According to GFN1-xTB (tight binding), ordered Si₀.₅Ge₀.₁₂₅Sn₀.₃₇₅ in Cm, No. 8 (remark: without LO-TO splitting) has a top zone-centre optical mode of 425 1/cm.
According to PET-MAD-S 1.6 (machine-learned potential), RuWCN in Pmn21 (remark: without LO-TO splitting) has a top zone-centre optical mode of 724 1/cm.
At the MACE-MPA-0 (machine-learned potential) level, La₂ScAlO₆ in P2₁/c, No. 14 (remark: without LO-TO splitting) shows a top zone-centre optical mode of 663 1/cm.
According to PBE+D3(BJ), ordered ReS₀.₅Se₁.₅ in P-6m2, No. 187 (remark: without LO-TO splitting) has a top zone-centre optical mode of 360 1/cm.
According to SevenNet-l3i5 (machine-learned potential), IrNi₃Si₈ in P4/mmm, No. 123 (remark: doubtful: it relaxed to a cell whose proportions differ from the given one's by over 8%; without LO-TO splitting) has a top zone-centre optical mode of 348 1/cm.
At the DFT (PBEsol) level, a sheet of SnSe (remark: without LO-TO splitting) shows a top zone-centre optical mode of 198 1/cm.
At the DFT (PBEsol) level, ordered PbGe₀.₅Si₀.₅O₄ in Cmm2, No. 35 (remark: without LO-TO splitting) shows a top zone-centre optical mode of 754 1/cm.
According to DFT (PBE), GeSn₂N₄ in I-42d, No. 122 (pressure: 8 GPa) (remark: without LO-TO splitting) has a top zone-centre optical mode of 753 1/cm.
According to DFT-LDA, B₂NP in P-6m2, No. 187 (remark: without LO-TO splitting) has a top zone-centre optical mode of 1367 1/cm.
According to DFT (PBEsol), Li3Ag in Fm-3m (+2.4% biaxial strain in the (001) plane) (remark: without LO-TO splitting) has a top zone-centre optical mode of 370 1/cm.
At the rigid-ion Morse (force field) level, ordered Sn₀.₅Ge₀.₅O₂ in Cmmm, No. 65 (under uniaxial strain of +1.6% in the [100] direction, other dimensions fixed) (remark: without LO-TO splitting) shows a top zone-centre optical mode of 896 1/cm.
At the EAM (force field) level, TaW3 in Ama2 (remark: without LO-TO splitting) shows a top zone-centre optical mode of 262 1/cm.
According to PET-OMat-S (machine-learned potential), Ir2GeSi in P21 (remark: without LO-TO splitting) has a top zone-centre optical mode of 307 1/cm.
According to DFT (PBEsol), Cs2PdI6 in I4/mmm (remark: without LO-TO splitting) has a top zone-centre optical mode of 211 1/cm.
At the GFN1-xTB (tight binding) level, In₆N₅P in Cm, No. 8 (remark: without LO-TO splitting) shows a top zone-centre optical mode of 429 1/cm.
At the MACE-MPA-0 (machine-learned potential) level, Co8GeSi7 in R3 (remark: without LO-TO splitting) shows a top zone-centre optical mode of 419 1/cm.
At the MEAM (force field) level, L10 iron palladium (pressure: 5 GPa) (remark: without LO-TO splitting) shows a top zone-centre optical mode of 179 1/cm.
At the r2SCAN meta-GGA level, Si₂GeN₄ in P1, No. 1 (uniaxially strained by +0.5% along [010]) (remark: without LO-TO splitting) shows a top zone-centre optical mode of 1022 1/cm.
According to GFN1-xTB (tight binding), ordered W₀.₅Mo₀.₅Se₂ in Pmmn, No. 59 (uniaxially strained by -0.5% along [010]) (remark: without LO-TO splitting) has a top zone-centre optical mode of 306 1/cm.
At the SevenNet-l3i5 (machine-learned potential) level, Ag₂SiO₃ (silver metasilicate) in Cmcm, No. 63 (remark: without LO-TO splitting) shows a top zone-centre optical mode of 1052 1/cm.
At the r2SCAN meta-GGA level, SrSi₂ (strontium disilicide) in P4₁32, No. 213 ((111) biaxial strain, ε = -4.5%) (remark: without LO-TO splitting) shows a top zone-centre optical mode of 471 1/cm.
According to DFT (PBEsol), wurtzite magnesium telluride ((0001) biaxial strain, ε = -1.2%) (remark: without LO-TO splitting) has a top zone-centre optical mode of 268 1/cm.
At the DFT (PBE) level, Ga₂Ru in P4/mmm, No. 123 (remark: without LO-TO splitting) shows a top zone-centre optical mode of 267 1/cm.
According to DFT (PBE), elpasolite Rb₂NaFeF₆ (remark: without LO-TO splitting) has a top zone-centre optical mode of 484 1/cm.